crystal, symmetry, system, theory, remark, result
anatase-type tin(IV) oxide, No. 141, "neutral O self-interstitial, 30-site supercell, μ_Sn at the Sn-rich limit", PBEsol, -, E_f 4.51 eV
ordered Rb₂S₀.₅Te₀.₅, No. 166, -, MACE-MPA-0+D3(BJ) (machine-learned potential), -, mean atomic volume 44.0 Å3/atom
ZrPt₂S₂Te₄, No. 156, "P substitutional on S (site 2 of 2), sublattice concentration 1/8", r2SCAN+rVV10, -, substitutional energy 0.12 eV
Cu₆TaVTe₈, No. 115, "neutral Te on the Cu site (site 1 of 3), 32 atoms/cell", r²SCAN, -, net spin magnetisation per cell 1 Bohr magnetons; largest atomic spin magnetic moment 1.045 Bohr magnetons
ZrTi₅C₆, No. 12, -, MVS, -, density of states within about 0.4 eV of the Fermi energy 0.135 states/eV per atom
Ru₉Ir₇, No. 156, -, LDA, doubtful: it includes the strain energy of another functional's geometry, formation energy per atom 0.00 eV per atom
hexagonal-diamond germanium, -, "substitutional B impurity, sublattice concentration 1/48", LDA, -, calculated highest occupied to lowest unoccupied eigenvalue gap 0.000 eV
Ru₂IrSi₃(101) surface, No. 123, 5.6 Å thick film, PBEsol, -, workfunction 4.51 eV
MnNi₅(010) surface, No. 65, 15.7 Å thick film, HSE06, -, net spin moment 1.31 μB/atom
Ca6NiSb2, P-62m, "Pb substituting for Sb, 1 in 12", SOGGA, -, density of states within about 0.4 eV of the Fermi energy 0.626 states/eV per atom
Ag₄CdGe₂S₇, No. 9, "Pd substitutional on Ag (site 4 of 4), sublattice concentration 1/8", DD-RSH-CAM, -, calculated largest energy gap near the Fermi level 2.186 eV; calculated highest occupied to lowest unoccupied eigenvalue gap 2.186 eV; net spin magnetisation per cell 1 Bohr magnetons; largest atomic spin magnetic moment 0.670 Bohr magnetons
Cs₂TaOCl₅, No. 107, "neutral Ar interstitial, 36-atom cell, μi = μi(pure element)", r2SCAN+D3(BJ), doubtful: it includes the strain energy of another functional's geometry, E_f 0.64 eV
YbCu₂, No. 194, "Mn substitutional on Cu (site 1 of 2), sublattice concentration 1/24", r2SCAN+rVV10, -, substitutional energy 0.45 eV
Sc₂SiSe(110) surface, No. 63, 7.6 Å thick film, r²SCAN, -, mean nearest-neighbour distance 2.610 Å; height difference between the highest and lowest nuclei in the film 6.715 Å; shortest interatomic distance 2.501 Å
Ca₂Pt₂Cd(010) surface, No. 71, 5.8 Å thick film, HSE06, -, calculated band gap 0.00 eV
Bi3GaO6, P21/c, "S substituting for O (site 2 of 3), 1 in 24", LDA, doubtful: it includes the strain energy of another functional's geometry, substitutional energy 2.44 eV
Ti₄C₂SbP, No. 187, "Pb substitutional on Sb, sublattice concentration 1/4", LDA, -, density of states within about 0.4 eV of the Fermi energy 0.474 states/eV per atom
Au₅Cu₂(110) surface, No. 15, 8.9 Å thick film, HSE06, doubtful: it includes the strain energy of another functional's geometry, E_surf 0.98 J/m²
IrRhNi₂Al₄(110) surface, No. 123, 4.1 Å thick film, r²SCAN, -, workfunction 4.89 eV
B2 PdAl, -, "Mg substitutional on Pd, sublattice concentration 1/16", r²SCAN, -, density of states within about 0.4 eV of the Fermi energy 0.306 states/eV per atom
HfCrP, -, "(001) film, about 8 Å thick", PBEsol+DMFT, -, largest screened d-shell local moment in the paramagnetic phase 0.442 Bohr magnetons; maximum equal-time d-shell moment 2.069 Bohr magnetons; mass enhancement factor 1.302
Sc₂IrAl, No. 225, "neutral missing Sc atom, 32 atoms/cell", r²SCAN, -, density of states within about 0.4 eV of the Fermi energy 0.505 states/eV per atom
half-Heusler TiPtGe, -, "vanadium substitutional on Ti, sublattice concentration 1/8", LDA, "doubtful: the moment doesn't fit the electron count, so bands are partly filled on this k-mesh", net spin magnetisation per cell 0.777 Bohr magnetons; largest atomic spin magnetic moment 0.803 Bohr magnetons
TaNb2WS8, Imm2, -, optPBE-vdW, -, calculated band gap 0.00 eV